Calculated properties

1. SrCu2Au3 (space group P6/mmm, No. 191), element: Cu: r2SCAN average screening-induced shift of the copper 2p3/2 level 0.21 eV
2. SrCuP (space group P63/mmc, No. 194), element: Cu: r2SCAN average screening-induced shift of the copper 2p3/2 level 0.40 eV